Calculated properties

amorphous InGaZnO4, In atom (bonded to 6 O; to 5 O without the defect; 2.73 Å from the defect) at interstitial H (charge -1; as a hydroxyl; nearest metals Zn at 2.6 Å, Zn at 2.7 Å, In at 2.7 Å, Ga at 3.1 Å and Ga at 3.3 Å) | LAK on r2SCAN geometries (remark: such values missed their lab check, which had only other elements; a learned potential made the glass; metals trap two of the electrons, and in HSE06 such forms are almost never as stable as charge +1; includes a lasting rearrangement of the glass) | ¹¹⁵In quadrupolar coupling constant C_Q 136 MHz